## Hf2ZrGeO8 (P2)
PBE+U results
remark: doubtful
hole mass (harmonic mean over directions): 4.707 m_e